Calculated properties

## AlBa2S5Sb in Pnma, orthorhombic
r2SCAN+rVV10 results
shear modulus: 20 GPa
modulus of elasticity: 49.7 GPa

## corundum-type titanium sesquioxide
r²SCAN results
shear modulus: 96 GPa
modulus of elasticity: 254 GPa
experiment: shear modulus = 94.5 GPa

## CeCu2Si2 in I4/mmm
r²SCAN results
shear modulus: 78 GPa
modulus of elasticity: 190 GPa

## ordered Mg0.5Hg0.5SnAs2 in I-4, tetragonal
r2SCAN+rVV10 results
shear modulus: 25 GPa
modulus of elasticity: 64 GPa

## F7V2 in C2/c, monoclinic
r2SCAN+U results
shear modulus: 19 GPa
modulus of elasticity: 47 GPa

## AuCaTl in Pnma, orthorhombic
r²SCAN results
shear modulus: 15 GPa
modulus of elasticity: 40 GPa

## CSi7 in P-43m, cubic
r²SCAN results
shear modulus: 82 GPa
modulus of elasticity: 198 GPa

## As2InK2Na in Ibam, orthorhombic
r2SCAN+rVV10 results
shear modulus: 15 GPa
modulus of elasticity: 37 GPa

## ordered Sr0.25Ca0.75O in Pm-3m, cubic
r²SCAN results
shear modulus: 74 GPa
modulus of elasticity: 182 GPa

## F6HfMg in Fm-3m, cubic
r²SCAN results
shear modulus: 41 GPa
modulus of elasticity: 105 GPa

## O13Sr5V3 in P63/m, hexagonal
r2SCAN+U results
shear modulus: 32 GPa
modulus of elasticity: 84 GPa

## NbAuAl2 in P4/mmm
r²SCAN results
shear modulus: 76 GPa
modulus of elasticity: 195 GPa

## AlCTaTi in P-3m1, trigonal
r²SCAN results
shear modulus: 128 GPa
modulus of elasticity: 309 GPa

## ordered Sc3.5In1.5N in Cmmm, orthorhombic
r²SCAN results
shear modulus: 68 GPa
modulus of elasticity: 165 GPa

## YSb3Te6 in P21/m
r2SCAN+rVV10 results
shear modulus: 12 GPa
modulus of elasticity: 32 GPa

## Nb5Pd4P4 in I4/m
r²SCAN results
shear modulus: 78 GPa
modulus of elasticity: 207 GPa